Calculated properties

We ran PBEsol on rescaled r2SCAN geometries on the F interstitial (F_{i}) in MoN [No. 62] (F2 partial pressure of 1 bar, provided no compound precipitates) (remark: not checked against measurements; the defect's cell may have distorted, which slightly raises its energy) and found that its log10 of the solubility in F atoms per host atom (100 °C) is -36.6, its log10 of the solubility in F atoms per host atom (400 °C) is -22.5 and its log10 of the solubility in F atoms per host atom (800 °C) is -16.0. We ran r2SCAN+rVV10 on rescaled r2SCAN geometries on the F–vacancy complex in Zr [No. 194] (vacancies in thermal equilibrium, HF and H2 partial pressures of 1 bar each, neglecting compound formation) (remark: not checked against measurements) and found that its log10 of the solubility in F atoms per host atom (100 °C) is -7.2, its log10 of the solubility in F atoms per host atom (400 °C) is -5.6 and its log10 of the solubility in F atoms per host atom (800 °C) is -4.8. We ran r2SCAN+rVV10 on rescaled r2SCAN geometries on the F interstitial (F_{i}) in MoSi2 [No. 139] (P_HF = P_H2 = 1 bar, solid solution only, compounds not considered) (remark: not checked against measurements) and found that its log10 of the solubility in F atoms per host atom (100 °C) is -73.4, its log10 of the solubility in F atoms per host atom (400 °C) is -42.7 and its log10 of the solubility in F atoms per host atom (800 °C) is -28.3. When interstitial F in W2C [P-31m] (under 1 bar of F2, if no compound forms) is calculated with r2SCAN meta-GGA (remark: not checked against measurements), the log10 of the solubility in F atoms per host atom (100 °C) is -3.4, the log10 of the solubility in F atoms per host atom (400 °C) is -3.8 and the log10 of the solubility in F atoms per host atom (800 °C) is -3.9.